First-principles data

PET-OMAD-S (machine-learned potential) run on hexagonal Zn6Mg6Ca [P6/mmm] finished: E_f = -0.13 eV per atom
HSE06 run on tetragonal AlInAuCuTe4 [I-4] finished: E_f = -0.41 eV per atom